First-principles data

[PBEsol] InGaB2As4 (space group P1) (remark: doubtful: it relaxed to a cell whose proportions differ from the given one's by over 8%): lowest optical phonon at the zone centre (negative if imaginary) = 38.14 cm⁻¹
[PBEsol] AgIn2AsSe2 (space group I-4m2): lowest optical phonon at the zone centre (negative if imaginary) = 30.64 cm⁻¹
[PBEsol] palladium indium arsenide Pd3In2As (space group Cmc2_1, orthorhombic): lowest optical phonon at the zone centre (negative if imaginary) = 17.33 cm⁻¹
[PET-OMAD-S (machine-learned potential)] Sr2AlGeP (space group P21/m): lowest optical phonon at the zone centre (negative if imaginary) = 55.50 cm⁻¹
[PET-OMAD-S (machine-learned potential)] sodium magnesium tin selenide Na2MgSnSe4 (space group I-4, tetragonal): lowest optical phonon at the zone centre (negative if imaginary) = 59.37 cm⁻¹
[PBEsol] copper gold oxide CuAuO2 (space group P6_3/mmc, hexagonal) (remark: doubtful): lowest optical phonon at the zone centre (negative if imaginary) = 51.52 cm⁻¹
[PBEsol] calcium iron nickel arsenide CaFeNiAs2 (space group I-4m2, tetragonal) (remark: not the ground state): lowest optical phonon at the zone centre (negative if imaginary) = 114.2 cm⁻¹
[PET-OMAD-S (machine-learned potential)] copper gallium telluride Cu4GaTe5 (space group R3m, rhombohedral): lowest optical phonon at the zone centre (negative if imaginary) = 20.44 cm⁻¹
[SOGGA] sodium strontium arsenide NaSrAs (space group F-43m, cubic): lowest optical phonon at the zone centre (negative if imaginary) = 149.6 cm⁻¹, mean electronic relative permittivity = 6.675, long-wavelength refractive index (mean over directions) = 2.583, birefringence (extraordinary less ordinary index) = 0.000
[PET-MAD-S 1.6 (machine-learned potential)] Mo5Al3 intermetallic (space group I4/mcm, tetragonal): lowest optical phonon at the zone centre (negative if imaginary) = 99.23 cm⁻¹
[SevenNet-0 (machine-learned potential)] LaSeO3F (space group P-1): lowest optical phonon at the zone centre (negative if imaginary) = 41.37 cm⁻¹
[PBEsol] Al3In2P3Sb2 (space group R3m, rhombohedral): lowest optical phonon at the zone centre (negative if imaginary) = 29.78 cm⁻¹
[PBEsol] GaIn2As2Sb (space group P-3m1, trigonal): lowest optical phonon at the zone centre (negative if imaginary) = 56.91 cm⁻¹
[Stillinger-Weber (force field)] Zn6S5Te (space group C2, monoclinic): lowest optical phonon at the zone centre (negative if imaginary) = 94.54 cm⁻¹
[SevenNet-l3i5+D3(BJ) (machine-learned potential)] potassium tin telluride K2Sn3Te5 (space group C2/m, monoclinic): lowest optical phonon at the zone centre (negative if imaginary) = 18.25 cm⁻¹
[SevenNet-0 (machine-learned potential)] Mg2Y (space group I41/amd): lowest optical phonon at the zone centre (negative if imaginary) = 54.83 cm⁻¹
[MACE-MPA-0 (machine-learned potential)] MnFe2Pt intermetallic (space group I4/mmm, tetragonal) (remark: not the ground state; doubtful: it relaxed to a cell whose proportions differ from the given one's by over 8%): lowest optical phonon at the zone centre (negative if imaginary) = 148.2 cm⁻¹
[SevenNet-l3i5 (machine-learned potential)] ZrTi2Fe3 intermetallic (space group P4/mmm, tetragonal): lowest optical phonon at the zone centre (negative if imaginary) = 92.62 cm⁻¹
[PBEsol] Rb2TeO2F4 (space group C2/m): lowest optical phonon at the zone centre (negative if imaginary) = 52.18 cm⁻¹
[PET-OMAD-S (machine-learned potential)] TiTa2Ge6 (space group C222): lowest optical phonon at the zone centre (negative if imaginary) = 94.85 cm⁻¹
[PBEsol] Pd8AgZn2 intermetallic (space group Immm, orthorhombic): lowest optical phonon at the zone centre (negative if imaginary) = 58.78 cm⁻¹
[PET-OMAD-S (machine-learned potential)] tantalum niobium arsenide TaNb2As (space group I-4, tetragonal): lowest optical phonon at the zone centre (negative if imaginary) = 42.38 cm⁻¹
[PBEsol] zirconium titanium germanide Zr2Ti3Ge4 (space group P2_1/c, monoclinic): lowest optical phonon at the zone centre (negative if imaginary) = 112.6 cm⁻¹
[PBEsol] Ba2PtCu intermetallic (space group R3m, rhombohedral): lowest optical phonon at the zone centre (negative if imaginary) = 54.16 cm⁻¹